First-principles data

| compound | method | remark | result |
|---|---|---|---|
| iron(110)/copper gallium diselenide (110) stack | r²SCAN+rVV10 | this method failed a lab check: work of separation | interfacial work of separation 2.07 J m-2 |
| LiPb(101̄1)/NbIr₃(100) stack | r²SCAN+rVV10 | - | interfacial work of separation 3.25 J m-2; shortest film–substrate distance 2.73 Å; contact potential difference Φ(LiPb) − Φ(NbIr₃) -0.966 eV |
| silver iodide (111)B/hexagonal molybdenum ditelluride (0001) stack | r²SCAN+rVV10 | - | interfacial work of separation 0.248 J m-2; shortest film–substrate distance 2.80 Å; interfacial dipole shift 0.990 eV |
| aluminum(100)/KHgF₃(100) stack | r²SCAN+rVV10 | this method failed a lab check: work of separation | interfacial work of separation 3.36 J m-2 |
| pentatitanium trisilicide (0001)/titanium disilicide (010) [Fddd] stack | r²SCAN+rVV10 | - | interfacial work of separation 3.67 J m-2; shortest film–substrate distance 2.13 Å; contact potential difference Φ(Ti₅Si₃) − Φ(TiSi₂) -1.48 eV |
| vanadium(110) on top of rhombohedral oxyfluoride-type yttrium oxyfluoride (0001) | r²SCAN+rVV10 | this method failed a lab check: a work of adhesion's change between two substrates | interfacial work of separation 0.700 J m-2; work of adhesion (lesser of the work of separation and twice the metal surface energy) 0.703 J m-2; contact angle 139 degrees |
| LaPb₃(110)/CoGa(110) stack | r²SCAN+rVV10 | - | interfacial work of separation 1.86 J m-2; shortest film–substrate distance 2.65 Å; contact potential difference Φ(LaPb₃) − Φ(CoGa) -1.68 eV |
| Pmmn Ag3Sn(001) on P213 RhSi(100) | r²SCAN+rVV10 | - | interfacial work of separation 1.86 J m-2; shortest film–substrate distance 2.59 Å; contact potential difference Φ(Ag₃Sn) − Φ(RhSi) -0.215 eV |
| ruthenium diboride (001)/Si₂CN₄(100) stack | r²SCAN+rVV10 | this method failed a lab check: work of separation | interfacial work of separation 1.88 J m-2 |
| P-3m1 Ac2O3(01-11) on I4/mmm Rb2HgO2(101) | r²SCAN+rVV10 | - | interfacial work of separation 0.678 J m-2; shortest film–substrate distance 2.64 Å; interfacial dipole shift 1.64 eV |
| rubidium bromide (110)/barium magnesium tungstate (110) stack | r²SCAN+rVV10 | - | interfacial work of separation 0.518 J m-2; shortest film–substrate distance 2.64 Å; interfacial dipole shift -1.43 eV |
| cobalt monosilicide (110)/indium phosphide (110) stack | r²SCAN+rVV10 | this method failed a lab check: work of separation | interfacial work of separation 1.49 J m-2 |
| zirconium monotelluride (101̄0)/cubic tantalum nitride (100) stack | r²SCAN+rVV10 | - | interfacial work of separation 0.885 J m-2; shortest film–substrate distance 2.96 Å; contact potential difference Φ(ZrTe) − Φ(TaN) 1.57 eV |
| thorium monoselenide (100)/zirconium nitride (100) stack | r²SCAN+rVV10 | - | interfacial work of separation 0.980 J m-2; shortest film–substrate distance 2.83 Å; contact potential difference Φ(ThSe) − Φ(ZrN) 0.677 eV |
| iridium(111) on top of fluorite-type calcium fluoride (111) | r²SCAN+rVV10 | this method failed a lab check: a work of adhesion's change between two substrates | interfacial work of separation 0.540 J m-2; work of adhesion (lesser of the work of separation and twice the metal surface energy) 0.543 J m-2; contact angle 144 degrees |
| LaCuO₂(112̄0)/potassium cuprate(III) (010) stack, coincidence cell 2 | r²SCAN+rVV10 | - | interfacial work of separation 0.601 J m-2; shortest film–substrate distance 2.53 Å; interfacial dipole shift 2.20 eV |
| P61 In2Se3(10-10) on F-43m GaAs(110) | r²SCAN+rVV10 | - | interfacial work of separation 0.658 J m-2; shortest film–substrate distance 2.42 Å; interfacial dipole shift 0.141 eV |
| titanium aluminide (101)/hexagonal molybdenum ditelluride (0001) stack | r²SCAN+rVV10 | this method failed a lab check: work of separation | interfacial work of separation 0.932 J m-2 |
| hexagonal yttrium disilicide (101̄0)/platinum silicide (011) stack, coincidence cell 4 | r²SCAN+rVV10 | - | interfacial work of separation 1.74 J m-2; shortest film–substrate distance 2.31 Å; contact potential difference Φ(YSi₂) − Φ(PtSi) -0.362 eV |
| I4/mmm Rb2CaH4(001) on P42/mnm TiO2(100) | r²SCAN+rVV10 | - | interfacial work of separation 0.323 J m-2; shortest film–substrate distance 2.84 Å; interfacial dipole shift -1.28 eV |
| I-42d CuGaS2(110) on F-43m SiC(110) | r²SCAN+rVV10 | - | interfacial work of separation 1.73 J m-2; shortest film–substrate distance 1.85 Å; interfacial dipole shift -0.200 eV |
| holmium arsenide (100)/barium oxide (100) stack | r²SCAN+rVV10 | this method failed a lab check: work of separation | interfacial work of separation 1.17 J m-2 |
| platinum(111)/thorium mononitride (111) stack | r²SCAN+rVV10 | - | interfacial work of separation 5.58 J m-2; shortest film–substrate distance 2.75 Å; contact potential difference Φ(Pt) − Φ(ThN) 2.17 eV |
| gadolinium aluminate (001)/gadolinium oxide (110) stack | r²SCAN+rVV10 | - | interfacial work of separation 2.09 J m-2; shortest film–substrate distance 2.18 Å; interfacial dipole shift 2.22 eV |
| Fm-3m TiN(100) on Fddd Ag2SO4(001) | r²SCAN+rVV10 | this method failed a lab check: work of separation | interfacial work of separation 1.18 J m-2 |
| zinc selenide (110)/Gd₃BiO₃(100) stack | r²SCAN+rVV10 | - | interfacial work of separation 1.11 J m-2; shortest film–substrate distance 2.00 Å; interfacial dipole shift 1.21 eV |
| copper(111)/BeO₂H₂(101) stack | r²SCAN+rVV10 | this method failed a lab check: work of separation | interfacial work of separation 0.508 J m-2 |
| Pt₂Te₃(0001)/dimolybdenum carbide (101) stack | r²SCAN+rVV10 | - | interfacial work of separation 1.90 J m-2; shortest film–substrate distance 2.70 Å; contact potential difference Φ(Pt₂Te₃) − Φ(Mo₂C) 0.667 eV |
| platinum(100)/potassium chloride (100) stack | r²SCAN+rVV10 | this method failed a lab check: work of separation | interfacial work of separation 0.578 J m-2 |
| Ag₂BaGeS₄(100)/hexagonal cadmium sulfide (101̄0) stack | r²SCAN+rVV10 | - | interfacial work of separation 0.534 J m-2; shortest film–substrate distance 2.56 Å; interfacial dipole shift -0.167 eV |
| thorium monotelluride (100)/Ca₄Bi₂O(001) stack | r²SCAN+rVV10 | this method failed a lab check: work of separation | interfacial work of separation 1.09 J m-2 |
| niobium arsenide (103)/Ba₃As₂O₈(011̄2) stack | r²SCAN+rVV10 | this method failed a lab check: work of separation | interfacial work of separation 0.770 J m-2 |